Simulation summary

La4CBi2 (I4/mmm) / r²SCAN+rVV10 / shortest La–C bond length: 2.57 Å / shortest La–Bi bond length: 3.38 Å
Ba₂HoPaSb₄ (P2/m) / r²SCAN+rVV10 / shortest Pa–Sb bond length: 3.05 Å / shortest Ho–Sb bond length: 3.12 Å / shortest Ba–Sb bond length: 3.46 Å
Ca₅Al₉ (R3̄m) / r2SCAN meta-GGA / smallest aluminum–aluminum separation d_min: 2.69 Å / shortest Ca–Al bond length: 3.08 Å
Li2MnNpCl8 (P2/m) / r²SCAN+U / shortest Li–Cl bond length: 2.43 Å / shortest Mn–Cl bond length: 2.46 Å / shortest Np–Cl bond length: 2.59 Å
MnScCl₅ (C2/c) / r²SCAN+U+rVV10 / shortest Mn–Cl bond length: 2.37 Å / shortest Sc–Cl bond length: 2.48 Å
Ni6Zn2Ge (P-62m) / r2SCAN meta-GGA / shortest Ni–Ge bond length: 2.37 Å / shortest Ni–Zn bond length: 2.40 Å
BaSr₂CuF₈ (P1̄) / r²SCAN+U / shortest Cu–F bond length: 1.89 Å / shortest Sr–F bond length: 2.40 Å / shortest Ba–F bond length: 2.55 Å
Sr₂Ir₂InSn₃ (Cm) / r2SCAN meta-GGA / shortest Ir–Sn bond length: 2.72 Å / shortest Ir–In bond length: 2.78 Å / shortest Sr–Ir bond length: 3.17 Å
Y2Ru5InB2 (P4/mbm) / r2SCAN meta-GGA / shortest Ru–B bond length: 2.21 Å / shortest Y–B bond length: 2.77 Å / shortest Ru–In bond length: 2.78 Å
FrFePO₄·6H₂O (Imm2) / r²SCAN+U / shortest H–O bond length: 0.99 Å / shortest P–O bond length: 1.55 Å / shortest Fe–O bond length: 2.10 Å / shortest Fr–O bond length: 3.45 Å
YAlGeO₅ (C2/c) / r2SCAN meta-GGA / shortest Ge–O bond length: 1.75 Å / shortest Al–O bond length: 1.82 Å / shortest Y–O bond length: 2.16 Å
PbCrO4 (P21/c) / r2SCAN meta-GGA / shortest Cr–O bond length: 1.63 Å / shortest Pb–O bond length: 2.51 Å
K₄Y₃InS₈ (R3̄m) / r²SCAN+rVV10 / shortest In–S bond length: 2.70 Å / shortest Y–S bond length: 2.74 Å / shortest K–S bond length: 3.14 Å
Y₄Fe₂In₅ (P2/m) / r2SCAN meta-GGA / smallest iron–iron separation d_min: 2.34 Å / shortest Y–Fe bond length: 2.91 Å / shortest Fe–In bond length: 2.92 Å / smallest indium–indium separation d_min: 3.00 Å
TiFeRh₂ (P4/mmm) / r2SCAN meta-GGA / shortest Fe–Rh bond length: 2.63 Å / shortest Ti–Rh bond length: 2.63 Å
Zn₄MnS₅ (Cm) / r2SCAN meta-GGA / shortest Zn–S bond length: 2.33 Å / shortest Mn–S bond length: 2.38 Å
Ti₃Ir₄Al₈ (Fm3̄m) / r2SCAN meta-GGA / shortest Ir–Al bond length: 2.48 Å / shortest Ti–Ir bond length: 2.54 Å
Ag(O2)2F (C2/m) / r²SCAN+rVV10 / smallest oxygen–oxygen separation d_min: 1.21 Å / shortest Ag–F bond length: 2.06 Å
CaY₃Mg₄ (P4/mmm) / r2SCAN meta-GGA / shortest Y–Mg bond length: 3.31 Å / shortest Ca–Mg bond length: 3.36 Å
magnesium indium selenide (P1̄) / r²SCAN+rVV10 / shortest Mg–Se bond length: 2.53 Å / shortest In–Se bond length: 2.55 Å
perovskite-type YRh₃B (Pm3̄m) / r2SCAN meta-GGA / shortest Rh–B bond length: 2.09 Å / shortest Y–Rh bond length: 2.95 Å
CsICl₆ (C2/c) / r²SCAN+rVV10 / shortest I–Cl bond length: 2.49 Å / shortest Cs–Cl bond length: 3.59 Å
MgZr (Pmmn) / r2SCAN meta-GGA / smallest zirconium–zirconium separation d_min: 3.10 Å / smallest magnesium–magnesium separation d_min: 3.11 Å
Ca₁₆Mg₁₂Pd (Cm) / r2SCAN meta-GGA / shortest Mg–Pd bond length: 2.88 Å / shortest Ca–Pd bond length: 2.99 Å / smallest magnesium–magnesium separation d_min: 3.05 Å / shortest Ca–Mg bond length: 3.40 Å